DFT results

## polar Pca2_1 Hf<sub>0.5</sub>Zr<sub>0.5</sub>O<sub>2</sub>(001) slab between the Ta faces of two TaN(111) electrodes shorted together, thickness 8 cation planes, ordered alloy, NaCl-type TaN strained to the film, abrupt single-domain model, cubic fluorite as the polarization reference, top interface with 1/2 additional O per outermost cation, polarization up (toward the top)
spin-polarized r²SCAN+rVV10 on geometries relaxed without spin results
remark: not checked against measurements; an electrode reconstructed; an electrode reconstructed in the reference capacitor; includes any change in the interface's reconstruction
formation energy of the O-rich interface from the stoichiometric one, referenced to O<sub>2</sub> at 0 K without correction: -4.91 eV per O added